Task: estimate the GGA-PBEsol result for AgNaRb2Se4Ti (No. 21) (at a pressure of 2 GPa).
Answer: lowest zone-centre optic mode frequency (negative when imaginary) 17.48 cm-1

Q: What does rev-vdW-DF2 give for Br3CsK2 (No. 71)?
A: The lowest zone-centre optic mode frequency (negative when imaginary) is 41.56 cm-1.

Q: What does DFT-LDA give for AlW (No. 123)?
A: The lowest zone-centre optic mode frequency (negative when imaginary) is 194.8 cm-1.

Task: estimate the r²SCAN result for Hf3TiSn2 (Fmm2) (on the lattice of Hf3TiGe2).
Answer: lowest zone-centre optic mode frequency (negative when imaginary) 53.41 cm-1

Task: estimate the EAM (force field) result for Al2Co2Ti (No. 139) (at a pressure of 4 GPa).
Answer: lowest zone-centre optic mode frequency (negative when imaginary) 116.5 cm-1

Task: estimate the PET-OMat-S (machine-learned potential) result for F6In2RbY (No. 146) (at a pressure of 3 GPa).
Answer: lowest zone-centre optic mode frequency (negative when imaginary) 31.20 cm-1

Task: estimate the PET-OMat-S (machine-learned potential) result for CuLa2Sr (No. 99).
Answer: lowest zone-centre optic mode frequency (negative when imaginary) 53.69 cm-1

Q: What does r2SCAN+D3(BJ) give for CaLa2O4 (No. 227)?
A: The lowest zone-centre optic mode frequency (negative when imaginary) is 45.36 cm-1, the mean clamped-ion dielectric constant is 3.629, the orientationally averaged refractive index in the long-wavelength limit is 1.905 and the birefringence (ne − no) is 0.000.

Q: What does r²SCAN give for BaSrSeSO8 (P3m1) (-1% biaxial strain in the (10-10) plane)?
A: The lowest zone-centre optic mode frequency (negative when imaginary) is -63.45 cm-1, the mean clamped-ion dielectric constant is 2.447 and the orientationally averaged refractive index in the long-wavelength limit is 1.564.

Task: estimate the vdW-DF2 result for CuLaOTe (No. 129) (cell parameters taken from AcCuOTe) (remark: doubtful: the cell isn't fully relaxed).
Answer: lowest zone-centre optic mode frequency (negative when imaginary) -49.00 cm-1

Task: estimate the GGA-PBEsol result for anti-Ruddlesden–Popper Bi2Ca4O ([001], [110] shear strain component = +6.75%).
Answer: lowest zone-centre optic mode frequency (negative when imaginary) 59.26 cm-1

Task: estimate the GGA-PBEsol result for ordered SnSi1.5Ge0.5C2 (No. 156) (+1% strain applied along the [11-20] axis).
Answer: lowest zone-centre optic mode frequency (negative when imaginary) 68.00 cm-1

Q: What does GGA-PBEsol give for Cd2Sc (No. 191)?
A: The lowest zone-centre optic mode frequency (negative when imaginary) is 59.95 cm-1, the basal-plane ρe-ph at 300 K is 21.35 micro-ohm cm, the phonon-limited electrical resistivity ρc at 300 K is 13.03 micro-ohm cm, the λe-ph is 0.344 and the electron mean free path at 300 K is 6.482 nm.

Task: estimate the GGA-PBEsol result for CrB-type BTa (ε_biax = +1.6% in the (001) plane, all other strains zero).
Answer: lowest zone-centre optic mode frequency (negative when imaginary) 159.1 cm-1

Q: What does r²SCAN give for Ta2Nb2Pt (Cm) (+3.6% uniaxial strain along [010], other dimensions held)?
A: The lowest zone-centre optic mode frequency (negative when imaginary) is 85.42 cm-1.

Q: What does GGA-PBEsol give for Ge2NbSb2Zr (No. 99)?
A: The lowest zone-centre optic mode frequency (negative when imaginary) is 103.9 cm-1.

Task: estimate the r²SCAN result for BaCu2HfS4 (No. 23) (+1.2% strain applied along the [100] axis).
Answer: lowest zone-centre optic mode frequency (negative when imaginary) 30.19 cm-1, mean clamped-ion dielectric constant 5.869 and orientationally averaged refractive index in the long-wavelength limit 2.423

Q: What does r²SCAN give for MgSe (P21/m) (at 1.5 GPa)?
A: The lowest zone-centre optic mode frequency (negative when imaginary) is 50.91 cm-1.

Task: estimate the HSE06+D3 result for AsSSi (No. 2) (+1.2% strain applied along the [100] axis).
Answer: lowest zone-centre optic mode frequency (negative when imaginary) 112.9 cm-1

Q: What does PET-OMat-S (machine-learned potential) give for Au4Mg3Sn (No. 229)?
A: The lowest zone-centre optic mode frequency (negative when imaginary) is 36.36 cm-1.

Task: estimate the MACE-MPA-0 (machine-learned potential) result for CaCu2O3 (Cmmm).
Answer: lowest zone-centre optic mode frequency (negative when imaginary) 22.35 cm-1

Q: What does GFN1-xTB (tight binding) give for ordered InP0.8As0.2 (No. 160)?
A: The lowest zone-centre optic mode frequency (negative when imaginary) is 26.08 cm-1.

Q: What does HSEsol give for K2O4PTl (No. 121)?
A: The lowest zone-centre optic mode frequency (negative when imaginary) is -79.41 cm-1.

Q: What does r²SCAN give for Ga5P3Sb2 (R3m) (on the lattice of In5P3Sb2)?
A: The lowest zone-centre optic mode frequency (negative when imaginary) is 38.76 cm-1.